Calculated properties

Q: What does r2SCAN give for a neutral Cd-on-Zn antisite (Cd_Zn) (site 2 of 2) in trigonal CdZn₅O₆ (P31m) (36-site supercell)?
A: The average outward relaxation of the first-neighbor shell around the defect is 0.188 Å and the maximum host-atom displacement is 0.196 Å.

Task: estimate the r2SCAN result for a neutral In vacancy defect (Vac_In) (site 2 of 7) in triclinic In₇GaPAs₇ (P1) (32-site supercell).
Answer: average outward relaxation of the first-neighbor shell around the defect -0.267 Å and maximum host-atom displacement 0.314 Å

Q: What does r2SCAN give for a neutral As vacancy (site 3 of 6) in GaAl6As6Sb (Cm) (42-atom cell)?
A: The average outward relaxation of the first-neighbor shell around the defect is -0.209 Å and the maximum host-atom displacement is 0.507 Å.

Task: estimate the r2SCAN result for a neutral W-on-Hf antisite in HfWC (P31m) (27-atom cell).
Answer: average outward relaxation of the first-neighbor shell around the defect -0.063 Å and maximum host-atom displacement 0.119 Å

Q: What does r2SCAN give for a neutral Zn vacancy defect (Vac_Zn) in tetragonal TiNi₆Zn (P4/mmm) (32-site supercell)?
A: The average outward relaxation of the first-neighbor shell around the defect is -0.048 Å and the maximum host-atom displacement is 0.052 Å.

Q: What does r2SCAN give for a neutral Cd vacancy defect (Vac_Cd) (next to 4 Te) in rhombohedral Cd₃Hg₂SeTe₄ (R3m) (40-site supercell)?
A: The average outward relaxation of the first-neighbor shell around the defect is -0.264 Å and the maximum host-atom displacement is 0.381 Å.

Task: estimate the HSE06 result for a neutral Sc vacancy defect (Vac_Sc) (6-fold site) in rhombohedral MgSc₄ZnO₈ (R3m) (28-site supercell).
Answer: average outward relaxation of the first-neighbor shell around the defect 0.197 Å and maximum host-atom displacement 0.260 Å

Q: What does r2SCAN give for a neutral Cd-on-Zn antisite (Cd_Zn) (site 1 of 3) in monoclinic Cd₂HgZn₃S₆ (Pm) (24-site supercell)?
A: The average outward relaxation of the first-neighbor shell around the defect is 0.147 Å and the maximum host-atom displacement is 0.158 Å.

Q: What does r2SCAN give for a neutral Cd vacancy in pyrite-type CdSe2 (Pa-3) (24-atom cell)?
A: The average outward relaxation of the first-neighbor shell around the defect is -0.040 Å and the maximum host-atom displacement is 0.069 Å.

Task: estimate the r2SCAN result for a neutral Sc vacancy defect (Vac_Sc) (11-fold site) in rhombohedral Sc₄Ir₂Pt (R-3m) (28-site supercell).
Answer: average outward relaxation of the first-neighbor shell around the defect -0.069 Å and maximum host-atom displacement 0.291 Å

Task: estimate the r²SCAN+D3(BJ) result for a neutral Sn vacancy defect (Vac_Sn) (site 3 of 5) in monoclinic Mg₃Sn₅O₈ (Pm) (32-site supercell).
Answer: average outward relaxation of the first-neighbor shell around the defect 0.504 Å and maximum host-atom displacement 1.348 Å

Q: What does r2SCAN give for a neutral Ca vacancy defect (Vac_Ca) in hexagonal CaRh₃Sn₂ (P6mm) (36-site supercell)?
A: The average outward relaxation of the first-neighbor shell around the defect is 0.080 Å and the maximum host-atom displacement is 2.459 Å.

Task: estimate the r2SCAN result for a neutral Fe vacancy defect (Vac_Fe) (next to 6 Fe, 5 Mn and 3 Ni) in rhombohedral Mn₃Fe₃Ni (R3m) (28-site supercell) (remark: doubtful: the cell may not be fully relaxed).
Answer: average outward relaxation of the first-neighbor shell around the defect -0.085 Å and maximum host-atom displacement 0.619 Å

Q: What does r²SCAN+D3(BJ) give for a neutral Te vacancy defect (Vac_Te) (site 1 of 3) in trigonal ordered HfSe₁.₄Te₀.₆ (P3m1) (45-site supercell)?
A: The average outward relaxation of the first-neighbor shell around the defect is 0.270 Å and the maximum host-atom displacement is 0.293 Å.

Task: estimate the PBEsol result for a neutral As vacancy defect (Vac_As) (next to 2 Ga and 2 In) in triclinic InGa₇As₂Sb₆ (P1) (32-site supercell).
Answer: average outward relaxation of the first-neighbor shell around the defect -0.267 Å and maximum host-atom displacement 0.701 Å

Q: What does HSE06 give for a neutral O vacancy defect (Vac_O) (next to 2 Al and 2 Ti) in orthorhombic Al₄ZrTiO₁₀ (Amm2) (48-site supercell)?
A: The average outward relaxation of the first-neighbor shell around the defect is 0.023 Å and the maximum host-atom displacement is 0.090 Å.

Q: What does r2SCAN give for a neutral In vacancy (site 1 of 7) in In7P4As3 (Cm) (42-atom cell)?
A: The average outward relaxation of the first-neighbor shell around the defect is -0.220 Å and the maximum host-atom displacement is 0.399 Å.

Q: What does r2SCAN give for a neutral Te-on-As antisite (Te_As) (site 1 of 3) in monoclinic Sc₆As₅Te (C2/m) (36-site supercell)?
A: The average outward relaxation of the first-neighbor shell around the defect is 0.139 Å and the maximum host-atom displacement is 0.146 Å.

Q: What does r2SCAN give for a neutral As vacancy defect (Vac_As) (site 4 of 4) in triclinic InGa₆As₄Sb₃ (P1) (28-site supercell)?
A: The average outward relaxation of the first-neighbor shell around the defect is -0.387 Å and the maximum host-atom displacement is 1.807 Å.

Q: What does HSE06 give for a neutral Ba vacancy defect (Va_Ba) (10-fold site) in tetragonal Ba₃VO₅ (I4/mcm) (36-site supercell)?
A: The average outward relaxation of the first-neighbor shell around the defect is 0.260 Å and the maximum host-atom displacement is 0.345 Å.

Task: estimate the r2SCAN result for a neutral Zn-on-Ge antisite (Zn_Ge) in tetragonal Ru₄Zn₂SnGe (P4/mmm) (32-site supercell).
Answer: average outward relaxation of the first-neighbor shell around the defect 0.055 Å and maximum host-atom displacement 0.073 Å

Task: estimate the r2SCAN result for a neutral Au-on-Al antisite (Au_Al) in hexagonal ZrNiAuAl (P-6m2) (32-site supercell).
Answer: average outward relaxation of the first-neighbor shell around the defect 0.093 Å and maximum host-atom displacement 0.095 Å

Task: estimate the r2SCAN result for a neutral O vacancy (site 2 of 3) in KTaO3 (Cmmm) (40-atom cell).
Answer: average outward relaxation of the first-neighbor shell around the defect 0.124 Å and maximum host-atom displacement 0.124 Å

Q: What does r²SCAN+D3(BJ) give for a neutral S vacancy defect (Vac_S) (site 3 of 3) in monoclinic NbWS₃Te (Pm) (36-site supercell)?
A: The average outward relaxation of the first-neighbor shell around the defect is -0.037 Å and the maximum host-atom displacement is 0.109 Å.